Calculated properties

Crystal  Symmetry  Case  Functional  Remark  Result
[Fe(C2H3O2)(OH)(H2O)4]⁺ in aqueous solution  -  octahedral, sextet, ligand bound by 1 carboxyl O; ligand, in any protonation state: acetate  B3LYP-D4/C-PCM with no outer waters  -  bond length from Fe to the ligand's carboxyl O 2.025 Å; bond length from Fe to hydroxide 1.844 Å; shortest bond length from Fe to water 2.073 Å; longest bond length from Fe to water 2.138 Å
amorphous In-Zn oxide (In:Zn = 1:1)  -  O atom (bonded to 2 In and 2 Zn at 2.04 to 2.27 Å), defect-free, quenched sample 4  LAK on r2SCAN geometries  such values missed their lab check; a learned potential made the glass  quadrupole coupling C_Q of ¹⁷O -1.84 MHz
Ruddlesden-Popper Ca2HfO4  -  (001) film at 0% biaxial strain, space group Pbca, the ideal Ruddlesden-Popper cell's axes a ≤ b  PBEsol on r2SCAN+rVV10 geometries  not checked against measurements  mean Born effective charge of O along a -2.54 e; mean Born effective charge of O along b -2.54 e; mean Born effective charge of O along c -2.46 e
polar orthorhombic (Pca21) ZrO2 with Te on 12.5% of the cation sites  -  stress-free, one quasi-random Zr28Te4O64 cell, uniform polarization reversal with the polar and spacer layers swapping roles  r2SCAN+rVV10  -  mean travel of the anions relative to the cations 0.534 Å; effective charge of an anion over its travel -1.78 e
hafnon (hafnium silicate)  -  V(Si) defect, μ_tot(q = -1) = 1 μB, μ_tot(q = -2) = 2 μB, q = -1 in a metastable atomic configuration  r2SCAN  may be a broken-symmetry spin state; one charge is never the lowest (negative U); the spin is unsure  mass-weighted displacement ΔQ between the charge states (-1/-2) 3.55 amu^½ Å; largest displacement of an atom between the charge states (-1/-2) 0.18 Å
InP  F-43m  intrinsic stacking fault on (111), in a short supercell  r2SCAN  this method missed its lab check on alloys  fault energy 19.2 mJ/m²
decomposition CH3NH* → CH2NH* + H* over Ni-terminated δ-Ni2Si(100), indexed with b < a < c  -  -  r2SCAN+rVV10//rev-vdW-DF2  not checked against measurements  reaction energy (each species adsorbed separately) 0.49 eV
a-C:H with 36 at.% H (modeled as C96H54)  -  one Xe atom, one cell's bottleneck, ring atoms: 15 C, center to nearest atom of undisturbed glass: 0.39 Å, shortest contact: Xe–C 2.04 Å  r2SCAN+rVV10  not checked against measurements; the glass is a bond-switching model; the gas is partly an ion, which semilocal DFT favours  barrier to permeation (highest point of the easiest path through the glass, relative to the free gas) 9.14 eV; barrier to diffusion (highest point of the easiest path through the glass, relative to the lowest site) 9.50 eV; zero-point correction to the barrier to permeation 0.03 eV
breakdown of IrCl(CO) already adsorbed on iridium (111) into IrCl* and CO*  -  -  RPBE//rev-vdW-DF2  -  activation barrier from the adsorbed reactant 0.18 eV
bare (0001) surface of α-Al2O3  -  surface Al atom (bonded to 3 O and H; 0.4 Å above the adsorbate-free surface's top heavy atom) beside intact adsorbed SiHCl3, θ = 0.73 nm⁻²  r2SCAN+rVV10  at best metastable, as a reacted form is lower; a bond of the surface opens  shortest bond length Al-O 1.69 Å; longest bond length Al-O 1.84 Å; bond length Al-H 1.69 Å
α-cristobalite SiO2(101) with 4.9 single silanols per nm²  -  reaction O-SiH(NMe2)2* + NH2 → O-SiH(NMe2)(NMeCH2)* + NH3 (hydrogen abstraction by a radical; following O-H* + SiH(NMe2)3 → O-SiH(NMe2)2* + HNMe2; the grafted Si is bonded to one O of the surface), 1.63 nm² cell  transition-state theory on r2SCAN+rVV10  not checked against measurements; depends by tenths of an eV on whether the radical is hydrogen-bonded; depends on whether the radical takes a hydrogen bond  log10 of the rate constant of crossing the barrier in s⁻¹ (from the adsorbed state, 300 °C) 11.9
isolated neutral Nb–Tl diatomic system  -  head-on impact, CM-frame energies, lowest electronic state obtained  scalar-relativistic r2SCAN  not checked against measurements; lacks spin-orbit coupling, which matters here  distance of closest approach (at 1 eV) 2.160 Å; distance of closest approach (at 3 eV) 2.043 Å; distance of closest approach (at 10 eV) 1.818 Å; distance of closest approach (at 30 eV) 1.552 Å; distance of closest approach (at 100 eV) 1.247 Å